DFT results

Crystal, Case, Method, Remark, Result
free-standing (011) slab of polar orthorhombic (Pca21) ZrO2 with 8 cation layers, "polar axis ∥ c, double-sided HCl adsorption at 1 per 38 Å² per face", PBEsol on r2SCAN+rVV10 geometries, not checked against measurements; includes the effect of the field from its faces' net charge; the bare film is only metastable; it may have no barrier to the lower form; only metastable, "energy change from the bare film (per HCl taken up, negative if favorable) -2.102 eV"
a free-standing (010) film of 6 cation layers cut from polar orthorhombic (Pca21) Hf0.5Zr0.5O2, "polar axis c, Hf and Zr in alternate planes, with 1 × (O replaced by 2 F) on each face per 27 Å² cell", HSE06 on r2SCAN+rVV10 geometries, not checked against measurements; the bare film is only metastable, "energy change from the bare film (per O replaced by 2 F, taking up HF and giving off H2O, negative if favorable) -2.466 eV; change in ionisation energy from the bare film (from the bulk band edge, mean of both faces) 1.27 eV"
free-standing (010) slab of polar orthorhombic (Pca21) HfO2 with 6 cation layers, "polar axis ∥ c, double-sided HF adsorption at 2 per 26 Å² per face", one-shot HSE06 on r2SCAN+rVV10 orbitals and geometries, not checked against measurements; the bare film is only metastable, "energy change from the bare film (per HF taken up, negative if favorable) -2.280 eV"